{"compound": "monoclinic hafnium dioxide", "system": "Cu–Sc complex (Cuᵢ–Sc_{Hf}), net spin 0 μB at charge 0 and 1 μB at charge -1, in a metastable form at charge 0", "method": "DD-r²SCAN", "remark": "one charge is never the lowest (negative U); such values missed their lab check", "E_rel (q = 0, from the q = -1 geometry) [eV]": 1.34, "SHR in charge state 0, from the geometry of charge state -1": 37, "effective vibrational quantum ħΩ at charge 0 along the generalized coordinate Q between charge states 0 and -1 [meV]": 31, "effective vibrational quantum ħΩ at charge -1 along the generalized coordinate Q between charge states 0 and -1 [meV]": 29}
{"compound": "ZrO₂ with the tetragonal P42/nmc structure", "system": "clamped to the polar phase's (101) plane at -2% biaxial strain, in its own lowest orientation", "method": "HSE06 on r²SCAN+rVV10 geometries", "remark": "not checked against measurements", "top of the occupied states relative to that of the polar orthorhombic Pca2_1 film, anion-aligned [eV]": -0.11, "ΔE_CBM vs polar Pca21 film (anion alignment) [eV]": 0.11}
{"compound": "Ba-alloyed RP Sr₄Ti₃O₁₀ (2 Sr → Ba per 2 f.u.)", "system": "lowest arrangement found, stress-free, space group Cm, the ideal Ruddlesden-Popper cell's axes a ≤ b, single domain at 0 K and fixed strain", "method": "GGA-PBEsol", "remark": "the same calculation in r2SCAN+rVV10 missed its lab check; functionals disagree on whether it's polar; seems to include a switch that may be irreversible; the cell is polar, so this may be a frozen ferroelectric's response", "dielectric constant along b between fields of ±1 MV/cm": 189, "ΔPb at 1 MV/cm (stiffer polarity) [μC/cm2]": 12.35, "stored energy density ∫E dP from 0 to 1 MV/cm along b, on the stiffer side of the P–E curve [J/cm³]": 4.52, "P(1 MV/cm) − P(0) along the softer sense of b [μC/cm2]": 21.02, "b-axis energy storage density (ESD) at 1 MV/cm in the softer sense [J/cm³]": 4.48}
{"compound": "sapphire (aluminium oxide)", "system": "Zr–Cl complex (Zr_{Al}–Cl_{O}), charge +1, spin 1/2, about C1 symmetry, nucleus: Al with 5 O at 1.77 to 2.03 Å and 1 Cl at 2.13 Å, 4.09 Å from the atom with the most spin", "method": "DD-PBE0 on HSE06 geometries", "remark": "the isotropic part lacks core polarization", "²⁷Al isotropic hyperfine coupling constant [MHz]": 27.1, "²⁷Al anisotropic hyperfine constant b (A∥ = a + 2b) [MHz]": 1.67}
{"compound": "Mo", "space_group": "Im-3m", "system": "Mn-H pair (Mn on Mo's site and interstitial H), 108-site supercell, 2.80 Å apart, sharing 2 host neighbours, H beside 4 Mo", "method": "RPBE on rescaled r²SCAN geometries", "remark": "not checked against measurements; the functionals find different magnetic states", "pair binding energy (positive when binding is favorable) [eV]": 0.082}
{"compound": "solid Ti(C8H14NO2)2(NEt2)2 (C8H14NO2 has SMILES COCCN=C(C)C=C(C)[O-])", "system": "molecular crystal, space group P21/c, 4 formula units per primitive cell, hypothetical packing copied from the Zr analogue", "method": "r²SCAN-D4//rev-vdW-DF2", "remark": "the same calculation in rev-vdW-DF2 missed its lab check on differences between like compounds", "electronic energy change on sublimation (no vibrational terms) [kJ mol⁻¹]": 133.7, "sublimation enthalpy at 298 K, estimated as the static lattice energy magnitude minus 2RT [kJ mol⁻¹]": 128.8, "D4 vdW part of the vibrationless sublimation energy [kJ mol⁻¹]": 97.7}
{"compound": "amorphous In-Ga oxide (In:Ga = 3:1)", "system": "Ga atom (bonded to 5 O at 1.88 to 2.03 Å), defect-free, quenched sample 7", "method": "HSE06 on r²SCAN geometries", "remark": "such values missed their lab check; a learned potential made the glass", "C_Q (e²qQ/h) of ⁷¹Ga [MHz]": -21.1}
{"compound": "SiO₂/Si₀.₇₅Ge₀.₂₅(110) system with the in-plane lattice parameter fixed to that of Si", "system": "O atom (bonded to 2 Si at 1.62 Å with an angle of 128°; 2.2 Å from the defect's centre; 5.3 Å into the amorphous SiO2 from the interface) at a Si dangling bond (backed by three O) with added Cl (charge 0; 4.6 Å into the amorphous SiO2 from the interface) in a stack", "method": "r²SCAN ΔSCF on HSE06 geometries", "remark": "atoms' shifts narrowly missed their lab check; one small model of the interface", "O 1s core-level shift (CLS) referenced to the same atom in the defect-free cell [eV]": 0.19}
{"compound": "isolated Y adatom on Zn(0001)", "method": "r²SCAN+rVV10", "remark": "this method missed its lab check on metal adatoms", "adsorption energy relative to the free atom (negative = bound) [eV]": -3.127}
{"compound": "gaseous La(NMe2)3", "system": "name: tris(dimethylamido)lanthanum", "method": "G0W0@ωB97X-D3(BJ)//ωB97X-D3(BJ)", "remark": "not checked against measurements", "vertical ionization energy from occupied level 13 (counted from the HOMO, degenerate levels as one) [eV]": 24.2, "vertical ionization energy from occupied level 14 (counted from the HOMO, degenerate levels as one) [eV]": 24.6, "vertical ionization energy from occupied level 15 (counted from the HOMO, degenerate levels as one) [eV]": 26.4, "vertical ionization energy from occupied level 16 (counted from the HOMO, degenerate levels as one) [eV]": 26.9}
{"compound": "copper diffusing through bulk rhodium", "method": "r²SCAN", "remark": "this method missed its lab check", "Cu_Rh–V_Rh pair migration barrier [eV]": 1.65}
{"compound": "SiO2 on Si(110)", "system": "Si atom (bonded to 3 O at 1.62 to 1.64 Å and 1 Si at 2.54 Å; 1.4 Å from the defect's centre; 2.2 Å into the amorphous SiO2 from the interface) at an O vacancy (charge 0; 0.9 Å into the amorphous SiO2 from the interface) in a stack", "method": "PBEsol ΔSCF on HSE06 geometries", "remark": "atoms' shifts narrowly missed their lab check; one small model of the interface; the frozen core made Si's shifts 12% too large in test molecules", "Si 2p core-level shift (CLS) referenced to the same atom in the defect-free cell [eV]": -0.76, "contribution of initial-state effects to the silicon 2p XPS shift compared with the same atom without the defect [eV]": 0.21, "final-state component of the Si 2p CLS vs. the same atom in the defect-free cell [eV]": -0.97}